Simulation summary

Task: estimate the r2SCAN molecular dynamics result for the recoil ejection of Al from the surface of clean AlN(10-10) surface (kick 50° from the outward normal at a random open azimuth to the Al atom, which has 3 Al-N bonds to the surface and lies 0.21 Å below the highest atom, 0.93 nm² cell at 0 K, one trajectory after a recoil of 22.91 eV).
Answer: elevation of Al relative to its starting height at an elapsed time of 6.52 fs 0.53 angstrom, elevation of Al relative to its starting height at an elapsed time of 12.84 fs 1.01 angstrom, elevation of Al relative to its starting height at an elapsed time of 19.57 fs 1.50 angstrom, elevation of Al relative to its starting height at an elapsed time of 27.65 fs 2.03 angstrom, elevation of Al relative to its starting height at an elapsed time of 36.16 fs 2.52 angstrom and elevation of Al relative to its starting height at an elapsed time of 46.05 fs 3.01 angstrom